{"formula": "BaMg2S3", "sg": "Immm", "xc": "r²SCAN", "computed widest DOS gap near the Fermi level EF [eV]": 2.399, "computed gap between the highest occupied and lowest unoccupied levels [eV]": 2.399}
{"formula": "In3As2Sb", "sg": "Pmm2", "xc": "HSE", "remark": "doubtful: the k-mesh, or the interpolation on it, may be too coarse", "computed widest DOS gap near the Fermi level EF [eV]": 0.268, "computed gap between the highest occupied and lowest unoccupied levels [eV]": 0.268}